Simulation summary

At the DFT-PBEsol level, Sn-substituted Pca2₁ ZrO₂, 6.25% of cation sites (biaxially strained (+2%) (111) film, single Zr₃₀Sn₂O₆₄ SQS, coherent polarization reversal by exchange of the polar and nonpolar spacer layers) (remark: the same calculation in r2SCAN+rVV10 missed its lab check; another path to the same state is lower; real films switch at far lower fields) shows an Ec,int from the path's maximum slope, forward direction of 11.3 MV/cm and an intrinsic coercive field from the maximum slope of the switching path, backward of 11.3 MV/cm.
According to rev-vdW-DF2, the band of the antisymmetric Si-O stretch of O bonded to two Si (one mode per cell) at the reacting site after the step O-H* + SiMe3(NMe2) → O-SiMe3* + HNMe2 on α-quartz SiO₂(0001) with a geminal silanol density of 9.7 nm⁻² (lateral cell size 1.4 nm²) (remark: not checked against measurements; the product may have lower forms) has an infrared intensity I⊥ (per cell, field perpendicular to the surface plane) of 180 km/mol.
At the DFT (r2SCAN) level, a suspended 0.45 nm diameter [001]-oriented nanowire of TiSi₂ [Cmcm] (4 atoms/cell, cell formula TiSi₃) (remark: partly reconstructed from the ideal cut; magnetic here, unlike the bulk, perhaps spuriously) shows a highest atom-resolved magnetic moment of 1.48 Bohr magnetons, an algebraically smallest magnetic moment on any atom (largest moment defined as positive) of -0.06 Bohr magnetons and a net total of the atom-resolved magnetic moments (4-atom cell) of 1.40 Bohr magnetons.
At the PBEsol on r2SCAN geometries level, osmium diffusion via vacancies in Ni₂Si [Pnma] (substitutional on the Ni site, paired with a Ni vacancy, b < a < c setting, chemical potentials limited by the elemental phases or spontaneous vacancy formation, competing compounds neglected) (remark: the same calculation in r2SCAN missed its lab check; diffusion in real samples may be far faster) shows an activation energy of diffusion with equilibrium vacancies, Ni-rich of 2.83 eV and an activation energy of diffusion with equilibrium vacancies, Si-rich of 1.89 eV.
At the RPBE//rev-vdW-DF2 level, the reaction Rh(acac)(cod)* → Rh(CH3C(O)CHC(CH2)O)(cod)* + H* on Rh(100) (acac: acetylacetonate, cod: 1,5-cyclooctadiene) (remark: this method puts whole depositions too far uphill; a bond is so stretched that an adsorbate may be little more than its pieces) shows a ΔrE for separately adsorbed species of -0.33 eV.
At the r2SCAN+rVV10 level, Mo(CO)₆ on the rutile SnO₂ (110) surface, bare (molecular adsorbate, areal density 0.78 nm⁻²) shows a net Bader charge of the adsorbate of 0.04 e and an adsorption-induced vacuum level shift of -1.06 eV.
At the DFT-PBEsol level, randomly placed W atoms on Ru sites in Ru [P63/mmc] (3.1 per 100 lattice sites) shows a minimum W–W nearest-neighbor distance of 2.70 Å, a closest W···Ru contact of 2.60 Å and a minimum Ru–Ru nearest-neighbor distance of 2.60 Å.
At the hybrid DFT (HSE06) level, the complex formed by hafnium-site aluminum and a hydrogen interstitial defect in HfO₂ [Pca2₁] (charge -1, spin 1/2, about C1 symmetry, nucleus: Al with 6 O at 1.87 to 2.04 Å, part of the defect, 3.9 Å from the atom with the most spin) (remark: this charge is never the stable one; the electron may be partly the host's own; the isotropic part lacks core polarization) shows a ²⁷Al Fermi contact coupling A_iso of 1.23 MHz and a b(²⁷Al) = (A∥ − A_iso)/2 of 0.35 MHz.
At the DFT (r2SCAN) level, an O atom (bonded to 1 In and 2 Zn; to 1 In, 1 Ga and 2 Zn without the defect; 3.86 Å from the defect) at interstitial H (charge +1; as a hydroxyl; nearest metals In at 2.6 Å, Zn at 2.7 Å, In at 2.8 Å, In at 2.8 Å and Ga at 2.9 Å) in amorphous multicomponent oxide with In, Ga and Zn cations in a mole ratio of 5:1:6 (remark: such values missed their lab check; a learned potential made the glass) shows a ¹⁷O quadrupole coupling constant (C_Q) of 5.29 MHz and a quadrupole asymmetry parameter η of 0.44.
According to DFT (r2SCAN), vanadium (V, which isn't a vacancy) on Zn's site in wurtzite ZnO [P63mc] (in its lowest form at each charge) (remark: not checked against measurements) has a (+2/+3) charge transition level above the VBM of 0.20 eV, a pressure coefficient of the energy separation from the VBM up to the (+3/+2) level of -49 meV/GPa and a pressure dependence of the (+3/+2) level depth below EC, d(EC − ET)/dP of 60 meV/GPa.
At the r2SCAN with semicore states level, an O atom (bonded to 2 In and 1 Ga at 1.91 to 2.13 Å) in amorphous In-Ga-Zn oxide (In:Ga:Zn = 4:1:1) (defect-free, quenched sample 5) (remark: such values missed their lab check; a learned potential made the glass) shows a ¹⁷O quadrupole coupling constant (C_Q) of 5.29 MHz.
At the PBEsol ΔSCF on r2SCAN+rVV10 geometries level, an F atom (bonded to C; F-C 1.30 Å; one of 2 alike) of intact adsorbed hexafluorobutadiene on bare β-Si3N4(0001) (coverage 0.67 per nm²) (remark: its lab check passed, but had no case like this; the surface is metastable, as it has a lower form; at best metastable, as a reacted form is lower; less sure, as electrons probably drifted into a level that the hole pulls down) shows a F 1s core-level binding energy (CLBE, from the surface's pre-adsorption vacuum level, aligned to one measured peak) of 694.92 eV.